First-principles data

Q: What does transition-state theory on HSE06-D3(BJ)//r2SCAN+rVV10 give for the reaction O-H* + Si(NCO)4 → O-Si(NCO)3* + HNCO on amorphous SiO2 with 4.1 OH per nm² (1.45 nm² cell, gas at 10 Pa) (remark: r2SCAN+rVV10 missed its lab check on sticking probabilities; one patch of a glass that a learned potential made; the adsorbed and transition states count from slightly different forms of the surface; the slab has a lower form)?
A: The log10 of the site-normalized net reaction rate in s⁻¹ at 150 °C, with competing channels neglected is -5.8, the log10 of the site-normalized net reaction rate in s⁻¹ at 250 °C, with competing channels neglected is -5.4, the log10 of the site-normalized net reaction rate in s⁻¹ at 350 °C, with competing channels neglected is -5.1 and the log10 of the site-normalized net reaction rate in s⁻¹ at 450 °C, with competing channels neglected is -4.9.

Q: What does r2SCAN give for O at the Σ13 (31$\bar{4}$0)[0001] STGB in hcp Ru (1 solute atom per 0.83 nm²) (remark: not checked against measurements; the host has moments that may be an artifact)?
A: The FS segregation energy with the solute in its most stable site on either fracture surface, interstitial site in bulk Ru as zero (negative = bound) is -4.09 eV.

Q: What does RPBE give for a single Lu vacancy on Al$_{3}$Lu(100) (L12 structure, Al/Lu termination) (unreconstructed surface, lowest-energy termination) (remark: not checked against measurements)?
A: The effective formation energy for the stoichiometric composition of the bulk at 300 °C, relative to that bulk is 0.51 eV.

Task: estimate the LC-ωPBE-D3(BJ)/SMD//B3LYP-D4 result for the aqueous cleavage of the Si-O bond of SiF2-O in the ring SiF2O(SiH2O)2 (a cluster model of strained SiO2) by water (associative route in pure H₂O, 3 explicit waters in addition to the reactants) (remark: this method missed its lab check; the change with temperature is unreliable).
Answer: log₁₀(k$_{TST}$/s⁻¹) per bond (pure H₂O, 80 °C) 6.1 and log₁₀(k$_{TST}$/s⁻¹) per bond (pure H₂O, 160 °C) 5.9

Task: estimate the scalar-relativistic r2SCAN result for a pair of neutral Mg and Co atoms in vacuum (state: lowest found, ratio: interaction energy / unscreened nuclear repulsion energy) (remark: not checked against measurements).
Answer: Coulomb screening factor for atoms 0.15 Å apart 0.352, Coulomb screening factor for atoms 0.2 Å apart 0.268, Coulomb screening factor for atoms 0.25 Å apart 0.213, Coulomb screening factor for atoms 0.3 Å apart 0.170, Coulomb screening factor for atoms 0.35 Å apart 0.133 and Coulomb screening factor for atoms 0.4 Å apart 0.105

Task: estimate the r2SCAN result for interstitial Br in HfZrO4 [Pc] (an ordered alloy, in the lowest form on its migration path) (remark: a rival form or path lies close; not checked against measurements).
Answer: algebraically smallest eigenvalue of P$_{ij}$, the elastic dipole tensor, in the +1 charge state with E$_{F}$ at the valence-band edge (positive if the crystal expands) 14.5 eV, intermediate principal component of the defect elastic dipole in charge state +1, Fermi energy at the valence-band maximum, positive for a defect that expands the host 28.9 eV and maximum eigenvalue of the elastic dipole tensor P$_{ij}$ for q = +1 and E$_{F}$ = E$_{VBM}$ (positive = expansive) 32.0 eV

Task: estimate the r2SCAN on HSE06 geometries result for magnesium replacing indium complexed with a vacant oxygen site in c-indium(III) oxide (charge +2, spin 1/2, on the In site with 6 O at a mean 2.19 Å, about C1 symmetry, nucleus: In with 5 O at 2.10 to 2.21 Å, 2.61 Å from the atom with the most spin).
Answer: quadrupolar coupling constant C$_{Q}$ of ¹¹⁵In -127 MHz and spin density integrated over the atom's Voronoi cell -0.003 electrons

Q: What does LC-ωPBE-D3(BJ)/SMD//B3LYP-D4 give for the aqueous cleavage of the Sb-O bond of Sb(OH)2-OSb(OH)2 (a cluster model of the native oxide of a III-V compound of Sb) by HF with H3O⁺ (1 M pre-complexed etchant, +3 explicit H2O, associative route, alternative to the lowest route found) (remark: this method missed its lab check; rough, as a constrained structure stands in for a saddle)?
A: The Gibbs energy of activation at 25 °C taken as the largest increase from the reactants or any preceding minimum is 19.7 kJ mol⁻¹.

Q: What does HSE06-D3//r2SCAN+rVV10 give for MoF$_{6}$ on clean α-Al$_{2}$O$_{3}$(0001) (intact molecule, surface coverage 0.73 nm^-2) (remark: not checked against measurements; partly dissociated, with a bond stretched by over 18%; at best metastable, as a reacted form is lower in r2SCAN+rVV10; a bond of the surface opens)?
A: The adsorption energy E$_{ads}$ (negative = exothermic) is -2.11 eV.

Task: estimate the HSE06 on r2SCAN geometries result for a Ga atom (bonded to 4 O; 3.88 Å from the defect) at interstitial H (charge -1; as H on metal; nearest metals Zn at 1.7 Å, Zn at 1.7 Å, Ga at 2.8 Å, Zn at 3.4 Å and Ga at 3.5 Å) in InGaZnO$_{4}$ with an amorphous structure (remark: such values missed their lab check; a learned potential made the glass; usually not the lowest form at this charge; includes a lasting rearrangement of the glass).
Answer: ⁷¹Ga quadrupole coupling constant (C_Q) -11.7 MHz

Task: estimate the r2SCAN with semicore states result for an In atom (bonded to 4 O at 1.98 to 2.12 Å) in amorphous In-Ga-Zn oxide (In:Ga:Zn = 4:2:3) (defect-free, quenched sample 2) (remark: such values missed their lab check, which had only other elements; a learned potential made the glass).
Answer: ¹¹⁵In quadrupolar coupling constant C_Q -380 MHz

Task: estimate the RPBE//rev-vdW-DF2 result for the elementary step Ti(CH$_{3}$)Cl$_{3}$* + SiH$_{3}$* → Ti(CH$_{3}$)Cl$_{2}$* + SiH$_{3}$Cl* on Si-terminated C54-TiSi$_{2}$(111).
Answer: E$_{act}$ vs. separately adsorbed reactants 1.42 eV

Q: What does LAK on r2SCAN geometries give for β-Ga2O3 (C2/m) with Si on 2.5% of the Ga sites (9.5×10²⁰ cm⁻³) (periodic array of neutral dopants, site beside 4 O, at the undoped r2SCAN lattice, no spin-orbit coupling) (remark: not checked against measurements)?
A: The electron Fermi energy referenced to the conduction band edge is 1.015 eV.

Q: What does HISS give for Ge dangling bond back-bonded to two Ge and one O near the GeO$_{2}$/Ge(001) interface (0.9 Å into the Ge from interface 1, total charge 0, reaction: Ge• + H2 → Ge-H + H) (remark: one path at one site in one model; the released atom ends up bonded, not free; not checked against measurements)?
A: The IS energy referenced to the separated reactants, neutral dangling bond and gas-phase H$_{2}$ is 0.35 eV, the apparent reaction barrier measured from the isolated neutral dangling bond and gaseous H$_{2}$ is 1.65 eV and the ΔE of reaction, isolated reactants to isolated products is 1.45 eV.

Q: What does HSE06 at r2SCAN's lattice give for a substitutional antimony impurity complexed with a nitrogen interstitial in diamond cubic silicon (Cs-symmetric defect, net charge +2)?
A: The mean bond length d_N–Si from the defect N to its 2 nearest Si atoms (64-atom host supercell, 1×1×1 k-mesh) is 1.718 angstrom.

Task: estimate the r2SCAN result for C (carbon) [Fd$\bar{3}$m] (under uniaxial tension along [210], all other stress components relaxed).
Answer: σ$_{true}$ at 1% tensile strain 11.3 GPa, σ$_{true}$ at 2.5% tensile strain 27.2 GPa, σ$_{true}$ at 5% tensile strain 51.2 GPa, σ$_{true}$ at 7.5% tensile strain 71.8 GPa, σ$_{true}$ at 10% tensile strain 89.1 GPa and σ$_{true}$ at 12.5% tensile strain 103.1 GPa